Compound	Space group	Theory	Result
orthorhombic CaY<sub>2</sub>S<sub>4</sub>	#62	r2SCAN	distance to the next valence band 0.10 eV
tetragonal LiY<sub>2</sub>AlO	#123	r2SCAN	electrons per atom (filled shells, Y 4d) 1.9; band centre from the Fermi level (filled shells, Y 4d) -2.34 eV; electrons per atom (filled shells, Al 3p) 2.7; band centre from the Fermi level (filled shells, Al 3p) -1.35 eV; electrons per atom (filled shells, O 2p) 5.0; band centre from the Fermi level (filled shells, O 2p) -5.45 eV